compound & space group & case & functional & result \\
\hline
Sc₂TiN₃ (scandium titanium nitride) & #164 & (01-12) facet & r2SCAN+rVV10 & surface energy 1.65 J/m² \\
NiIrO4 & Cmmm & face: (3 1 1) & a learned potential, on slabs that it relaxed and DFT didn't & mean surface energy of the equilibrium shape, from slabs that a learned potential relaxed and DFT didn't 1.333 J/m²; share of the equilibrium shape on its main form of face, from slabs that a learned potential relaxed and DFT didn't 40 %; flatness of the equilibrium shape, from slabs that a learned potential relaxed and DFT didn't 1.5; elongation of the equilibrium shape, from slabs that a learned potential relaxed and DFT didn't 1.1; sphericity of the equilibrium shape, from slabs that a learned potential relaxed and DFT didn't 0.88; share of the equilibrium shape on {311}, from slabs that a learned potential relaxed and DFT didn't 23 % \\